First-principles data

r2SCAN-D4//ωB97X-D3(BJ) predicts that gaseous Ru(O)H2⁻ (doublet, anion of: dihydridooxoruthenium) has an electronic energy of the S = 3/2 state relative to the S = 1/2 state of 0.31 eV.

hybrid DFT (HSE06) predicts that the N-H pair (N_C–H_i) in 4H-silicon carbide (P63mc) (4H polytype, charge +1, spin 1/2, on the quasi-cubic site of C, about Cs symmetry, nucleus: C with 4 Si at 1.87 to 1.90 Å, 2.32 Å from the atom with the most spin, mean of 2 alike) (remark: this charge is never the stable one) has a ¹³C hyperfine tensor eigenvalue with the smallest absolute value of 12.2 MHz, an intermediate-magnitude principal value of the ¹³C hyperfine tensor of 12.5 MHz, a ¹³C hyperfine principal value Azz (largest in magnitude) of 26.7 MHz and a core-polarization contribution to the ¹³C isotropic hyperfine coupling constant of -4.30 MHz.

LAK on r2SCAN geometries predicts that an O atom (bonded to 2 In and 1 Ga; 2.77 Å from the defect) at an O vacancy holding two H (charge 0; as two H on metals; the missing O was bonded to 1 In, 1 Ga and 1 Zn; nearest metals Ga at 2.0 Å, Zn at 2.2 Å, In at 2.2 Å, Ga at 3.0 Å and Zn at 3.7 Å) in amorphous InGaZnO4 of low density (4.75 g/cm³) (remark: such values missed their lab check; a learned potential made the glass) has a C_Q(¹⁷O) of 4.15 MHz.

RPBE + a Boltzmann size-effect model gives NiAs-type PtBi (P63/mmc) (averaged over orientations, single crystal with fully diffuse surfaces) (remark: not checked against measurements; its bulk resistivity comes from a calculation that missed its lab check) a square-wire resistivity at 295 K and 5 nm linewidth of 33.4 μΩ-cm, a square-wire resistivity at 295 K and 10 nm linewidth of 22.8 μΩ-cm, a square-wire resistivity at 295 K and 20 nm linewidth of 17.5 μΩ-cm and a square-wire resistivity at 295 K and 50 nm linewidth of 14.5 μΩ-cm.

r2SCAN ΔSCF gives Si on In's site next to a vacancy of O in bixbyite In2O3 (Ia-3) (charge +3, on the In site with 6 O at 2.13 to 2.23 Å, atom: O with 1 Si at 1.66 Å and 3 In at 2.38 to 2.43 Å, 1.7 Å from the defect) (remark: such values missed their lab check) an O 1s BE shift vs. pristine crystal of 1.72 eV, an initial-state contribution to the O 1s core-level shift relative to the perfect crystal of 1.26 eV and a final-state term of the O 1s CLS (referenced to the defect-free bulk) of 0.46 eV.

optB88-vdW//rev-vdW-DF2 gives Al(CH3)ClF_ads → Al(CH3)Cl_ads + F_ads on aluminum-terminated RuAl(100) (remark: the same calculation in rev-vdW-DF2 missed its lab check) a barrier height from the adsorbed reactant to the transition state of 0.97 eV and a TS energy vs. gas-phase reactant of -1.41 eV.

DFT (r2SCAN) predicts that a Ga atom (bonded to 4 O; 2.44 Å from the defect) at interstitial H (charge -1; as a hydroxyl; nearest metals Ga at 2.4 Å, Zn at 2.5 Å, Zn at 2.6 Å, Zn at 2.7 Å and Ga at 2.9 Å) in amorphous multicomponent oxide with In, Ga and Zn cations in a mole ratio of 1:3:6 (remark: such values missed their lab check; a learned potential made the glass; metals trap two of the electrons, and in HSE06 such forms are almost never as stable as charge +1; includes a lasting rearrangement of the glass) has a ⁷¹Ga quadrupole coupling C_Q (eQV_zz/h) of 30.3 MHz and an EFG asymmetry parameter η of 0.32.

r2SCAN+rVV10//rev-vdW-DF2 predicts that CHCHCH on Rh(211) (remark: the same calculation in rev-vdW-DF2 missed its lab check; the slab's lower magnetic state isn't used) has a ΔE_form (ref. CH4(g) and H2(g)) of 2.50 eV.